First-principles data

| Crystal | Space group | System | Method | Remark | Result |
|---|---|---|---|---|---|
| LiCaCl3 | Cmc2_1 | applied [001]–[010] shear of +3.38% | DD-PBE0 | - | theoretical smallest direct gap 8.252 eV |
| Y3CoGaS7 | P6_3 | FM ordering | PBEsol | doubtful | mean atomic volume 19 A^3/atom |
| HfMnIr2 | Fm-3m | - | PBEsol | - | elastic Debye temperature θ_D 285.7 K |
| BiIrF6 | R-3 | - | LDA | - | theoretical VBM–CBM gap 1.3 eV |
| RbLaSe2 | R-3m | constrained to the RbLaS2 lattice | sX-LDA | - | electron band mass 0.45 mₑ |
| Ba2Al2O5 | Immm | - | HSE06 | - | crystallographic density D_x 3.353 g/cm³; average nearest-neighbor distance ⟨d_NN⟩ 1.909 angstrom; lattice parameter along the a axis 4.007 angstrom; lattice parameter b 6.284 angstrom; lattice constant c 16.07 angstrom; average nearest-neighbor distance at the 6-coordinate Ba site 2.714 angstrom |
| AlSbSe | Cm | - | TM | - | electron band mass 0.57 mₑ |
| Ni2Pt | P-3m1 | - | rMS-RPBEl | - | net magnetic moment μ 0.6 μB/atom |